Computed values

Ag2HgPbSTe3 (space group Cm) | PET-OMAD-S (machine-learned potential) (remark: without LO-TO splitting) | ω_max(Γ): 247 1/cm
BaReF6 (space group R-3) | r²SCAN (remark: without LO-TO splitting) | ω_max(Γ): 641 1/cm
RbScS2 (space group P63/mmc) | GGA-PBEsol (remark: without LO-TO splitting) | ω_max(Γ): 362 1/cm
Mg3V2O8 (space group Cmce), (100) biaxial strain, ε = +1.5% | r²SCAN (remark: without LO-TO splitting) | ω_max(Γ): 920 1/cm